Calculated properties

[r2SCAN] BiInSb2Te6 (space group Imm2): computed band gap = 0.00 eV
[PBEsol] ordered W0.75Mo0.25Ta2 (space group Immm), at 4 GPa: computed band gap = 0.00 eV